Crystal; System; Functional; Remark; Result
amorphous Ta₂O₅ surface with an OH density of 4.7 nm⁻²; "reaction Hf(NMe2)4 → HfC8H24N4(H2)* (in which the surface's O-H bond parts, with what it took from the surface in brackets; Hf(NMe2)4 = tetrakis(dimethylamido)hafnium) at a full inhibitor layer of trimethoxy(propyl)silane (bound by Si(nPr)(OMe)3 + H* → SiC5H13O2* + CH4O; 1.6 per nm²), less one molecule per cell,, 1.27 nm² cell"; rev-vdW-DF2//r2SCAN+rVV10; "not checked against measurements; one patch of a glass that a learned potential made; the slab has a lower form"; energy change of reaction from isolated reactants to adsorbed products -1.49 eV
isolated neutral Ga–Sb atom pair; lowest electronic state found, relative to the separate atoms; scalar-relativistic Hartree-Fock; not checked against measurements; "potential energy of interaction with the atoms 1.3 Å apart 45.95 eV; potential energy of interaction with the atoms 1.4 Å apart 30.55 eV; potential energy of interaction with the atoms 1.5 Å apart 20.52 eV; potential energy of interaction with the atoms 1.6 Å apart 13.85 eV; potential energy of interaction with the atoms 1.8 Å apart 6.340 eV; potential energy of interaction with the atoms 2 Å apart 2.406 eV"
isolated neutral Mn–Zr atom pair; lowest electronic state found, relative to the separate atoms; scalar-relativistic LDA; not checked against measurements; potential energy of interaction with the atoms 2 Å apart -4.231 eV
InGaZnO₄ in the amorphous state; O atom (bonded to 1 In and 2 Zn at 1.90 to 2.05 Å), defect-free, quenched sample 3; r2SCAN with semicore states; "such values missed their lab check; a learned potential made the glass"; C_Q (e²qQ/h) of ¹⁷O 5.05 MHz
a-InZnO (In:Zn = 2:1); "In atom (neighbours O at 2.13, 2.17, 2.17, 2.21, 2.21 and 2.24 Å; nearest metal Zn at 3.13 Å; 4.57 Å from the defect) at interstitial H (charge 0; as H on metal; nearest metals Zn at 1.7 Å, In at 2.3 Å, Zn at 2.4 Å, Zn at 2.6 Å and In at 3.2 Å)"; HSE06 on r2SCAN geometries; "a learned potential made the glass; the structure isn't a minimum in HSE06; this form is never the stable one in HSE06"; "local s spin magnetization inside the PAW sphere -0.001 electrons; p-orbital spin population in the atom's PAW sphere 0.002 electrons; on-site d spin population (PAW sphere) 0.003 electrons"
lanthanum-doped wurtzite Al₀.₆₇Sc₀.₃₃N (8.33% of cation sites); (0001) film at 0% biaxial strain, one quasi-random Al28Sc16La4N48 cell, uniform polarization reversal through the layered hexagonal structure; PBEsol; "the same calculation in r2SCAN+rVV10 missed its lab check; real films switch at far lower fields"; "intrinsic coercive field from the maximum slope of the switching path, forward 23.3 MV/cm; ideal coercive field from the steepest point of the switching energy profile, backward 23.9 MV/cm"
Si-terminated Ge(001)-(2×1), clean apart from the reaction site, with Si as the top atomic layer; reaction Cl* + H* → HCl(g) (recombinative desorption) at neighbouring atoms of two dimers in one row (Si-Cl and Si-H), 2.56 nm² cell; r2SCAN+rVV10; "this method missed its lab check on barriers; a state with two lone dangling bonds may have a lower, spin-polarized form; the saddle may be that of another motion"; "activation barrier 2.52 eV; activation energy of the reverse reaction starting from the adsorbed products 0.04 eV; ΔE‡_overall, largest rise from any state to a subsequent one, desorption step included 2.83 eV"
transition state in the aqueous cleavage of the Si-H bond of SiH2(SiH3)-H (a cluster model of silicon) by water; "3 further explicit waters, in pure water, direct path with no adduct; at this point: Si-O forms, Si-H breaks and 4 H transfers"; B3LYP-D4/C-PCM; -; "Si-H bond distance (bond to the leaving group) 1.677 angstrom; magnitude of the imaginary wavenumber 472 cm-1; Si···O distance for the bond being formed 1.818 angstrom; angle between the incoming and leaving groups at the reaction center 173 degrees"
(In + Ta)-doped rutile TiO₂ (8-f.u. cell, Ti sites substituted with 2 In and 2 Ta); lowest arrangement found, stress-free, space group Ima2; DD-PBE0 on r2SCAN+rVV10 geometries; not checked against measurements; calculated VBM–CBM gap 3.7 eV
elementary step NH₃* + I* → NH₂* + HI* on Ru(0001); -; r2SCAN+rVV10//rev-vdW-DF2; "the same calculation in rev-vdW-DF2 missed its lab check; only an estimate, as no saddle converged; the top lies below the separated reactants or products"; activation barrier with respect to the separately adsorbed reactants 2.30 eV
Si(100)-(2×1), with one H on each dimer atom; "etch step H(g) → H (on its neighbour Ge), with the surface's Si-Ge parted (the first reaction of H• near the Si-Ge back bond of (*Ge)2(*GeH)SiH; Ge in place of three of the site's Si neighbours), 1.18 nm² cell"; RPBE//r2SCAN+rVV10; not checked against measurements; reaction energy with the separated reactants as the zero of energy -0.75 eV
a-InGaO (In:Ga = 1:1); O atom (bonded to 3 In and 1 Ga at 1.84 to 2.30 Å), defect-free, quenched sample 3; r2SCAN with semicore states; "such values missed their lab check; a learned potential made the glass"; C_Q (e²qQ/h) of ¹⁷O -2.13 MHz
Ni on the Co site at the Σ11 (113)[1-10] symmetric tilt grain boundary of fluorite-structured CoSi₂; 1.07 solute atoms per nm²; r2SCAN + Landauer transport; "this method missed its lab check on pure metals' clean boundaries; the solute hardly binds there; the solute's site lies off the boundary plane; may not be converged"; "change in specific resistance relative to the clean grain boundary 0.080 fΩ m²; areal resistance 2.07 fΩ m²; mean electron reflectivity 62.4 %; ballistic Landauer conductance per unit area 0.3018 ×10¹⁵ S/m²"
reaction Ti(N(CH3)2)(Cp)* → Ti(Cp)* + N(CH3)2* on Si/Ti-terminated C54-TiSi2(131) (axes a < b < c); -; harmonic transition-state theory on rev-vdW-DF2; this method missed its lab check on barriers; "log10 of the rate constant of the forward reaction in s⁻¹ at 200 °C -0.9; log10 of the rate constant of the forward reaction in s⁻¹ at 300 °C 1.6; log10 of the rate constant of the forward reaction in s⁻¹ at 400 °C 3.4; lg(k_rev/s⁻¹) at 300 °C, site-normalised, unit coverages 7.5"
Al₂O₃ (amorphous) between the (111) faces of two platinum electrodes; "Pt atom (bonded to 1 Al at 2.45 Å and 9 Pt at 2.68 to 2.97 Å; in the electrode's outer plane) in a stack"; r2SCAN ΔSCF; "atoms' shifts narrowly missed their lab check; one small model of the interface"; ΔBE (Pt 4f, vs. electrode-interior mean) 0.10 eV
one hafnium atom on free-standing graphene with a double vacancy whose 4 edge atoms are replaced by oxygen; -; r2SCAN+rVV10; "not checked against measurements; leaving the opening costs more"; through-sheet diffusion barrier from where the atom lands 1.50 eV
slab model of the tetragonal Hf₀.₅Zr₀.₅O₂ (001) surface (P42/nmc, free-standing, 6 cation layers); indexed on a 3.6 × 3.6 × 5.2 Å cell, Hf and Zr in alternate planes, with 1 H2O taken up on each face per 26 Å² cell; PBEsol on r2SCAN+rVV10 geometries; "not checked against measurements; the film left that phase as it relaxed, and what it became depends on the search"; "surface excess energy per unit area relative to the parent crystal and gaseous H₂O at 0 K, averaged over both sides 0.157 J/m²; relative energy ΔE taking the bulk m-phase (P21/c) and isolated H₂O at 0 K as zero 148.7 meV per cation"
aqueous cleavage of the Sn-O bond of Sn(OH)3-OZn(OH)(H2O)2 (a cluster model of an oxide of In, Ga, Zn or Sn, such as IGZO or ITO) by water; 3 further explicit waters, in pure water, hydrolysis; PBE0-D3(BJ)/SMD//B3LYP-D4; "this method missed its lab check; the metal has fewer neighbors than in many solids, so may react far more easily than its film; the metal may hold too few waters; ωB97M-V's barriers on metals are below measured ones; forms with a further bridge, which can be much lower, were left out"; "Δ‡G at 25 °C (greatest increase from the reactants or any preceding local minimum) 42.1 kJ/mol; log10 of the reaction rate per bond in 1/s from the Eyring equation for pure water at 25 °C 5.4"
CH₃N(CH₂)NH₂ on the (111) surface of copper; -; optB88-vdW//rev-vdW-DF2; the same calculation in rev-vdW-DF2 missed its lab check; E_form (ref. CH₄(g), NH₃(g), H₂(g)) 3.23 eV
SiH(NMe2)3 adsorbed on bare Cu2O(111); coverage 0.81 per nm², reacted: split into SiC6H18N3 (on Cu and O) and OH (with O from the surface, unbound), 1 Si-H bond opened; rev-vdW-DF2//r2SCAN+rVV10; "not checked against measurements; other products may be lower"; reactive chemisorption energy, gas-phase reference (negative = exothermic) -2.54 eV
bcc Mo(110) / L12 Al3Li(111) junction; listed from the bottom up, matched at 12:3 surface cells, strained by up to 2.5%, close-packed rows parallel; PBEsol + Landauer transport; "the same calculation in r2SCAN missed its lab check on sharp joins of pure metals; an idealized interface"; "areal resistance 1.32 fΩ m²; average reflection probability R for electrons incident from the lower Mo side 63.4 %; mean electron reflection probability, upper Al₃Li side 52.5 %; ballistic Landauer conductance per unit area 0.4405 ×10¹⁵ S/m²"
Ca-substituted polar orthorhombic ZrO₂ with Ca on 3.12% of cation sites and 1.56% of the O sites vacant to compensate it; (001) film at -1% biaxial strain, one quasi-random Zr31CaO63 cell, single domain, axis 1 the long one and 3 along the polarization as counted from fluorite; PBEsol; not checked against measurements; "stiffness coefficient C44 79 GPa; stiffness coefficient C55 81 GPa; stiffness coefficient C66 117 GPa"
bare W(110); "MoF6 adsorbed on a full inhibitor layer of aniline (bound by aniline → C6H6N* + ½ H2; 2.0 per nm²), 1.48 nm² cell, gas at 10 Pa"; transition-state theory on optB88-vdW//r2SCAN+rVV10; "not checked against measurements; with estimated vibrations"; lg θeq for molecular adsorption at 400 °C, with no reactions considered 0.0
Sc-substituted AlN in the layered hexagonal phase, kept flat, with Sc at 41.7% cation-site occupancy; clamped to the wurtzite phase's (0001) plane at -3% biaxial strain, one quasi-random Al28Sc20N48 cell; r2SCAN; not checked against measurements; "unit-cell parameter a 3.208 angstrom; lattice constant c 4.674 angstrom"